Calculated properties

SiO₂(0001) (α-quartz, 9.7 F per nm²) after adsorbing 2.8 HF per nm², removal of one surface atom as SiF4(g), surface area of 1.44 nm² per cell
functional: rev-vdW-DF2//r2SCAN+rVV10
remark: not checked against measurements; a rebuilt layer, which a real surface needn't reach; an upper bound
ΔE_removal at the most favorable site found, with any ligands drawn from the surface: 2.48 eV